Simulation summary

LuCoGe (Pnma)
functional: r2SCAN
calculated band gap: 0.00 eV